{"compound": "Ti-Fe-Ir compound Ti2FeIr", "space_group": "Fm-3m, no. 225", "system": "neutral Ti-on-Fe antisite (Ti_Fe), 32-atom supercell", "method": "r2SCAN+rVV10", "density of states within about 0.4 eV of the Fermi level [states/eV per atom]": 0.563, "spin polarisation near the Fermi level [%]": 25.40, "net spin moment of the cell [μB]": 8.009, "largest spin moment on one atom [μB]": 1.919}
{"compound": "Sc-Ru-Au compound Sc3Ru2Au", "space_group": "P4/mmm, no. 123", "system": "neutral vacant Sc site (Va_Sc) (13-fold site), 24-atom supercell", "method": "r2SCAN meta-GGA", "density of states within about 0.4 eV of the Fermi level [states/eV per atom]": 0.475}
{"compound": "Sr10Si10O", "space_group": "C2/m, no. 12", "system": "Sr-site Ba (Ba_Sr) (14-fold site), site fraction 1/20", "method": "rev-vdW-DF2", "density of states within about 0.4 eV of the Fermi level [states/eV per atom]": 0.317}
{"compound": "La2Au3AgAl4", "space_group": "P-4m2", "system": "neutral La vacancy, 30-atom cell", "method": "r2SCAN+SOC", "density of states within about 0.4 eV of the Fermi level [states/eV per atom]": 0.493}
{"compound": "V3CrSnTe8 (vanadium chromium tin telluride)", "space_group": "R3m, no. 160", "system": "neutral vacant Te site (Va_Te) (next to 1 Cr, 1 Sn and 2 V), 26-atom supercell", "method": "r2SCAN+rVV10", "density of states within about 0.4 eV of the Fermi level [states/eV per atom]": 0.318, "spin polarisation near the Fermi level [%]": 76.04, "net spin moment of the cell [μB]": 17.9, "largest spin moment on one atom [μB]": 3.455}
{"compound": "Mg4IrPtAl2", "space_group": "P-6m2", "system": "Ca substituting for Mg (next to 3 Al, 3 Ir, 4 Mg and 1 Pt), 1 in 16", "method": "BLYP", "density of states within about 0.4 eV of the Fermi level [states/eV per atom]": 0.424}
{"compound": "LaPt2PdSi2 (lanthanum platinum palladium silicide)", "space_group": "C2/m, no. 12", "method": "HISS", "density of states within about 0.4 eV of the Fermi level [states/eV per atom]": 0.376}
{"compound": "A15 Nb3Si", "space_group": "Pm-3n", "system": "Cd substituting for Nb, 1 in 24", "method": "HISS", "density of states within about 0.4 eV of the Fermi level [states/eV per atom]": 0.600}